First-principles data

PbHgSeTe in R3m | PBEsol (remark: doubtful) | D(E) averaged from about 0.2 eV below to about 0.2 eV above E_F 0.241 states/eV per atom